- amorphous SiO2 with 4.1 Si-CH3 per nm², one impact of a neutral 35 eV Ar atom, incident along the normal, on a line that passes 0.98 Å from H 1.2 Å above the top and 1.54 Å from H 1.4 Å above the top, slab at 0 K, depths below the host's highest atom, negative above it: r²SCAN molecular dynamics (remark: one trajectory, not a mean; a learned potential made the glass) distance from the projectile to its nearest atom (at 1 fs) 2.96 Å, distance from the projectile to its nearest atom (at 6 fs) 2.36 Å, distance from the projectile to its nearest atom (at 11 fs) 1.87 Å, distance from the projectile to its nearest atom (at 16.1 fs) 1.75 Å, distance from the projectile to its nearest atom (at 22.5 fs) 1.95 Å, distance from the projectile to its nearest atom (at 29 fs) 1.90 Å
- hydroxylated monoclinic HfO2(-111), with 2.3 terminal OH and 2.3 bridging OH per nm², after adding 3.1 HF per nm², one impact of a neutral 25 eV Ar atom, normal incidence at 0 K, aimed 0.1 Å off the highest Hf, the path missing an F 0.3 Å above the top by 0.69 Å and an Hf 1.6 Å below the top by 0.10 Å, z measured downward from the host's highest atom, negative above it: r²SCAN molecular dynamics (remark: one trajectory, not a mean) distance from the projectile to its nearest atom (at 1.2 fs) 3.25 Å, distance from the projectile to its nearest atom (at 7.1 fs) 2.62 Å, distance from the projectile to its nearest atom (at 13 fs) 2.02 Å, distance from the projectile to its nearest atom (at 20.4 fs) 1.61 Å, distance from the projectile to its nearest atom (at 29.8 fs) 2.17 Å, distance from the projectile to its nearest atom (at 42 fs) 2.12 Å
- rearranged form of bare β-Si3N4(0001), one impact of a neutral 5 eV Cl atom, incident along the normal, on a line that passes 1.78 Å from N 0.8 Å below the top and 0.46 Å from Si 1.9 Å below the top, slab at 0 K, depths below the host's highest atom, negative above it: r²SCAN molecular dynamics (remark: one trajectory, not a mean) distance from the projectile to its nearest atom (at 80.2 fs) 2.25 Å, distance from the projectile to its nearest atom (at 97.5 fs) 2.22 Å, distance from the projectile to its nearest atom (at 115 fs) 2.13 Å, distance from the projectile to its nearest atom (at 136.6 fs) 2.14 Å, distance from the projectile to its nearest atom (at 189.9 fs) 2.16 Å, distance from the projectile to its nearest atom (at 232 fs) 2.24 Å
- clean Mo(110), one impact of a neutral 25 eV Cl atom, normal incidence, aimed 0.1 Å from the topmost Mo atom, impact parameters 0.10 Å to top-layer Mo and 1.47 Å to Mo lying 2.1 Å below the top, slab temperature 0 K, depth measured from the topmost host atom (negative above it): r²SCAN molecular dynamics (remark: one trajectory, not a mean) distance from the projectile to its nearest atom (at 38.1 fs) 3.35 Å
- clean Cu(111), one impact of a neutral 50 eV Ar atom, impact at 55° to the surface normal on a slab at 0 K, incoming line at perpendicular distances of 1.26 and 0.38 Å from two uppermost Cu atoms, depth positive below the highest host atom and negative above: r²SCAN molecular dynamics (remark: one trajectory, not a mean) distance from the projectile to its nearest atom (at 26.1 fs) 1.66 Å, distance from the projectile to its nearest atom (at 30.7 fs) 1.54 Å, distance from the projectile to its nearest atom (at 41.4 fs) 1.46 Å, distance from the projectile to its nearest atom (at 56.2 fs) 2.71 Å, distance from the projectile to its nearest atom (at 71.5 fs) 3.41 Å, distance from the projectile to its nearest atom (at 86.8 fs) 4.43 Å
- bare W(100), one impact of a neutral 25 eV He atom, incident along the normal, on a line that passes 1.86 Å from W at the top and 1.99 Å from W at the top, slab at 0 K, depths below the host's highest atom, negative above it: r²SCAN molecular dynamics (remark: one trajectory, not a mean) distance from the projectile to its nearest atom (at 12.4 fs) 1.17 Å, distance from the projectile to its nearest atom (at 14.9 fs) 1.53 Å, distance from the projectile to its nearest atom (at 28.4 fs) 1.04 Å, distance from the projectile to its nearest atom (at 50.9 fs) 1.56 Å, distance from the projectile to its nearest atom (at 125.9 fs) 1.60 Å, distance from the projectile to its nearest atom (at 276.3 fs) 1.78 Å
- Si(100)-(2×1), with one F on each dimer atom, one impact of a neutral 75 eV Ar atom, incident along the normal, aimed at a point 0.1 Å from the highest atom, which is F, on a line that passes 0.11 Å from F 1.5 Å above the top and 0.60 Å from Si at the top, slab at 0 K, depths below the host's highest atom, negative above it: r²SCAN molecular dynamics (remark: one trajectory, not a mean) distance from the projectile to its nearest atom (at 0.7 fs) 3.22 Å, distance from the projectile to its nearest atom (at 4.1 fs) 2.57 Å, distance from the projectile to its nearest atom (at 7.5 fs) 1.93 Å, distance from the projectile to its nearest atom (at 11.1 fs) 1.35 Å, distance from the projectile to its nearest atom (at 14.5 fs) 1.13 Å, distance from the projectile to its nearest atom (at 16.4 fs) 1.22 Å